We ran DFT-HSE06 on Cs₂P₂SO₅ (space group No. 44) and found that its calculated lowest direct bandgap is 5.573 eV.

We ran DFT (LDA) on KScS₂ (space group No. 164) and found that its calculated lowest direct bandgap is 1.978 eV.

When Ca₄PbTe₅ (space group No. 139) (at a pressure of 2 GPa) is calculated with DFT (LDA), the calculated lowest direct bandgap is 1.204 eV.

We ran DFT (LDA) on MgHg₂Zn₃Te₆ (space group No. 156) and found that its calculated lowest direct bandgap is 0.321 eV.

We ran DFT-PBEsol on BSi₂P (space group No. 122) (at a pressure of 8 GPa) (remark: doubtful: the gap is so narrow that the bands may be crossed or inverted) and found that its calculated lowest direct bandgap is 0.108 eV.

We ran DD-RSH-CAM on cubic zinc telluride (uniaxial [001] strain of +1.2%) and found that its calculated lowest direct bandgap is 2.365 eV. Experimentally, unstrained ZnTe (F-43m) has a band gap of 2.26 eV (bulk).

When Ba₂AuP (space group No. 160) is calculated with DFT-r2SCAN, the calculated lowest direct bandgap is 1.037 eV.

When La₂Pb₂S₃OCl₂ (space group No. 6) is calculated with DFT-HSE06, the calculated lowest direct bandgap is 2.619 eV.

We ran DFT-HSE06 on Al₇P₂As₃Bi₂ (space group No. 160) and found that its calculated lowest direct bandgap is 0.527 eV.

We ran GW (G₀W₀@r2SCAN) on ordered Rb₂Se₀.₅Te₀.₅ (space group No. 166) (-2.4% (11-20) biaxial strain) and found that its calculated lowest direct bandgap is 3.477 eV.

When FrBiCl₆ (space group No. 148) is calculated with DFT-r2SCAN, the calculated lowest direct bandgap is 1.327 eV.

We ran GW (G₀W₀@PBEsol) on aluminum niobate (AlNbO₄) (space group No. 65) and found that its calculated lowest direct bandgap is 3.184 eV.

When barium aluminum tantalate (Ba₂AlTaO₆) (space group No. 225) (at a pressure of 8 GPa) is calculated with DFT-HSE06, the calculated lowest direct bandgap is 5.240 eV.

We ran HSEsol on ordered CdS₀.₅Se₀.₅ (space group No. 160) ((0001) in-plane biaxial strain of +3%, no out-of-plane cell relaxation) and found that its calculated lowest direct bandgap is 1.394 eV.

We ran PBE0 on BaSrZnP2 (space group Cmc21) and found that its calculated lowest direct bandgap is 2.119 eV, its G_Hill is 28.02 GPa, its E_VRH is 69.96 GPa, its polycrystalline Poisson's ratio ν (Hill average) is 0.249, its longitudinal sound velocity v_l (polycrystalline) is 4.387 km/s and its polycrystalline transverse sound velocity is 2.538 km/s.

When ordered Ge₀.₁₂₅Si₀.₈₇₅ (space group No. 115) (uniaxial [001] strain of -4.5%) is calculated with r2SCAN+rVV10 (remark: doubtful: the gap is so narrow that the bands may be crossed or inverted), the calculated lowest direct bandgap is 0.218 eV.